Calculated properties

compound; method; remark; result
Mo(100)/single-layer Bi2Te3 junction; r2SCAN+rVV10 with HSE06 band edges; "the sheet didn't stay whole; this method failed a lab check: a barrier's change between two contacts, against spectra"; "electron Schottky barrier -0.778 eV; hole Schottky barrier 1.216 eV"
Ni2In/InAlAs2(001) interface; r2SCAN with HSE06 band edges; this method failed its lab check; "electron Schottky barrier 0.61 eV; hole Schottky barrier 0.75 eV"
cubic Co2MnAl(100)/tetragonal KrF2(101) interface; r2SCAN+rVV10 with HSE06 band edges; this method failed a lab check: a barrier's change between two metals on one substrate; electron Schottky barrier 0.48 eV
TaS2 on AlGaN2(0001); r2SCAN with HSE06 band edges; this method failed its lab check; "electron Schottky barrier 0.42 eV; hole Schottky barrier 3.77 eV"
film of a-Ti0.8Ta0.2O2.1 on 4H-SiC; r2SCAN with hybrid band edges; "a learned potential made the glass; this method failed a lab check: barrier for electrons"; conduction-band offset ΔEc (Ti0.8Ta0.2O2.1 relative to 4H-SiC) -0.105 eV
PdTe2 on GaSb(110); r2SCAN with HSE06 band edges; this method failed its lab check; "electron Schottky barrier 0.26 eV; hole Schottky barrier 0.28 eV"
Pt on CdZnTe2(001); r2SCAN with HSE06 band edges; "this method failed a lab check: a barrier's change between two contacts on one III–V crystal; this method failed a lab check: a barrier's change between two nitrides or other such compounds on Si or Ge"; "electron Schottky barrier 0.49 eV; hole Schottky barrier 0.99 eV"
monolayer BiOBr on W(110); r2SCAN+rVV10 with HSE06 band edges; this method failed a lab check: a barrier's change between two contacts, against spectra; electron Schottky barrier -0.648 eV
hexagonal NbN(10-11)/hexagonal PbI2(0001) [4H polytype] interface; r2SCAN+rVV10 with HSE06 band edges; this method failed a lab check: a barrier's change between two metals on one substrate; electron Schottky barrier 0.35 eV
tetragonal Ta2Ni(101)/cubic CsPbF3(100) interface; r2SCAN+rVV10 with HSE06 band edges; this method failed a lab check: a barrier's change between two metals on one substrate; electron Schottky barrier 1.93 eV
tetragonal IrO2(110)/rhombohedral GeSb2Te4(0001) interface; r2SCAN+rVV10 with HSE06 band edges; this method failed a lab check: a barrier's change between two metals on one substrate; "electron Schottky barrier 0.12 eV; hole Schottky barrier 0.00 eV"
cubic YZn(110)/cubic MgO(100) interface; r2SCAN+rVV10 with HSE06 band edges; this method failed a lab check: a barrier's change between two metals on one substrate; electron Schottky barrier 2.16 eV
Na(110) on LiAlO2(100) (γ-LiAlO2 structure); r2SCAN+rVV10 with HSE06 band edges; -; electron Schottky barrier 1.65 eV
Mg(0001) on Si3N4(10−10) (α-silicon nitride structure); r2SCAN+rVV10 with HSE06 band edges; -; electron Schottky barrier 3.01 eV
I41md NbAs(001) on P21 HfZrO4(001) [ferroelectric hafnia (100)]; r2SCAN+rVV10 with HSE06 band edges; this method failed a lab check: a barrier's change between two metals on one substrate; "electron Schottky barrier 1.72 eV; hole Schottky barrier 3.98 eV"
Al/In2AsP(001) interface; r2SCAN with HSE06 band edges; "this method failed a lab check: a barrier's change between two contacts on one III–V crystal; this method failed a lab check: a barrier's change between two nitrides or other such compounds on Si or Ge"; electron Schottky barrier -0.10 eV
Pd(110)/single-layer PbI2 junction; r2SCAN+rVV10 with HSE06 band edges; "the sheet didn't stay whole; this method failed a lab check: a barrier's change between two contacts, against spectra"; electron Schottky barrier 0.538 eV
Pd3B/InAlAs2(110) interface; r2SCAN with HSE06 band edges; this method failed its lab check; "electron Schottky barrier 0.58 eV; hole Schottky barrier 0.78 eV"
film of a-TiO2 on GaP; r2SCAN with hybrid band edges; "a learned potential made the glass; this method failed its lab check"; conduction-band offset ΔEc (TiO2 relative to GaP) 0.041 eV
monolayer PbI2 on NbS2; r2SCAN+rVV10 with HSE06 band edges; this method failed a lab check: a barrier's change between two contacts, against spectra; electron Schottky barrier 1.79 eV
PtTe2/single-layer BiOCl junction; r2SCAN+rVV10 with HSE06 band edges; this method failed a lab check: a barrier's change between two contacts, against spectra; electron Schottky barrier -0.256 eV
cubic VRh3(100)/orthorhombic Cd2GeAs4(001) interface; r2SCAN+rVV10 with HSE06 band edges; this method failed a lab check: a barrier's change between two metals on one substrate; "electron Schottky barrier 0.31 eV; hole Schottky barrier 0.42 eV"
tetragonal ZrSiS(001)/cubic PbS(110) interface; r2SCAN+rVV10 with HSE06 band edges; this method failed a lab check: a barrier's change between two metals on one substrate; "electron Schottky barrier 0.25 eV; hole Schottky barrier 0.05 eV"
IrTe2/single-layer MoS2 junction; r2SCAN+rVV10 with HSE06 band edges; this method failed a lab check: a barrier's change between two contacts, against spectra; "electron Schottky barrier 0.734 eV; hole Schottky barrier 1.343 eV"